First-principles data

Q: What does DFT (r2SCAN) give for CuF4Mn (space group P21/c)?
A: The ΔHf is -2.38 eV/atom.

Q: What does DFT (r2SCAN) give for BGeO5Sc (space group P21/c)?
A: The ΔHf is -2.70 eV/atom.

Q: What does HSEsol give for BaMg2Sb2 (space group P-3m1)?
A: The ΔHf is -0.93 eV/atom.

Task: estimate the r2SCAN+rVV10 result for AgAs5Si3 (space group P2/c).
Answer: ΔHf 0.00 eV/atom

Q: What does DFT (r2SCAN) give for 6H-perovskite Ba3BiIr2O9?
A: The ΔHf is -1.89 eV/atom.

Task: estimate the DFT (r2SCAN) result for GaNbO6W (space group P42nm).
Answer: ΔHf -2.38 eV/atom

Q: What does r2SCAN+U give for ErNi2ScO5 (space group P-1)?
A: The ΔHf is -2.74 eV/atom.

Task: estimate the r2SCAN+rVV10 result for AlMoO7P (space group P-1).
Answer: ΔHf -2.55 eV/atom

In experiments on RuO2 (P42/mnm), the formation enthalpy is -72.8 kcal/mol (298 K).
Task: estimate the DFT (r2SCAN) result for RuO2 (space group I4/m).
Answer: ΔHf -1.05 eV/atom

Q: What does r2SCAN+rVV10 give for O3STe2 (space group P21)?
A: The ΔHf is -0.85 eV/atom.

Task: estimate the r2SCAN+rVV10 result for As2GePd (space group P212121).
Answer: ΔHf -0.25 eV/atom

Task: estimate the r2SCAN+rVV10 result for BiIrO6Sc (space group P321).
Answer: ΔHf -1.81 eV/atom

Task: estimate the r2SCAN+rVV10 result for Cl16Mn9Te2 (space group Pnnm).
Answer: ΔHf -1.49 eV/atom

Q: What does r2SCAN+rVV10 give for Mn3P4RuTi (space group P21/m)?
A: The ΔHf is -0.39 eV/atom.

Q: What does DFT (r2SCAN) give for L10 GaMn (space group P4/mmm)?
A: The ΔHf is -0.24 eV/atom.

Q: What does DFT (r2SCAN) give for FrDy2AlO5 (space group R-3c)?
A: The ΔHf is -3.22 eV/atom.

Task: estimate the DFT (r2SCAN) result for Sr4N2S (space group Pnma).
Answer: ΔHf -1.21 eV/atom

Task: estimate the r2SCAN+rVV10 result for LuOsTe4Tm4 (space group P-1).
Answer: ΔHf -1.24 eV/atom

Q: What does r2SCAN+rVV10 give for BiCuFO2 (space group Cc)?
A: The ΔHf is -1.39 eV/atom.

Task: estimate the DFT (r2SCAN) result for Fe5V3Zn2 (space group R-3m).
Answer: ΔHf 0.00 eV/atom

When HfO2 (monoclinic, P21/c) is measured, the formation enthalpy is -1144.7 kJ/mol (298 K).
Q: What does DFT (r2SCAN) give for orthorhombic-I HfO2 (space group Pbca)?
A: The ΔHf is -3.79 eV/atom.

Task: estimate the DFT (r2SCAN) result for Al2LaO6Pr (space group R32).
Answer: ΔHf -3.58 eV/atom

Q: What does DFT (r2SCAN) give for BBe4C2 (space group R-3m)?
A: The ΔHf is -0.10 eV/atom.

Q: What does r2SCAN+U give for Fe6InRh5O18 (space group P3)?
A: The ΔHf is -1.40 eV/atom.

Task: estimate the DFT (r2SCAN) result for Mg4Pd7Sb4 (space group P-43m).
Answer: ΔHf -0.60 eV/atom

Q: What does DFT (r2SCAN) give for C3HfNb2 (space group C2/m) (no spin)?
A: The ΔHf is -0.80 eV/atom.

Q: What does r2SCAN+rVV10 give for CuGe2Sb3 (space group Imm2) (no spin)?
A: The ΔHf is 0.10 eV/atom.

Q: What does r2SCAN+rVV10 give for stannite Cu2SiTe4Zn?
A: The ΔHf is -0.21 eV/atom.

Q: What does r2SCAN+U give for Al2O4V (space group R-3m)?
A: The ΔHf is -2.88 eV/atom.

Task: estimate the DFT (r2SCAN) result for In2MgO5Sr (space group P21).
Answer: ΔHf -2.33 eV/atom

Q: What does r2SCAN+U give for CaVO2 (space group R-3m)?
A: The ΔHf is -2.71 eV/atom.

Task: estimate the r2SCAN+rVV10 result for As2Ga3Sb (space group P42/mmc).
Answer: ΔHf -0.17 eV/atom